SiH3 on Si-terminated tetragonal WSi2(112) with 18.5 preadsorbed W atoms per nm², lateral cell area: 1.24 nm² by rev-vdW-DF2 (remark: an adsorbed state may be short-lived; the layer is metastable) -> shortest Si-W distance (adsorbate Si, surface W) 2.44 angstrom, shortest H-W distance (adsorbate H, surface W) 1.88 angstrom, maximum Si–H bond distance in the adsorbate 1.72 angstrom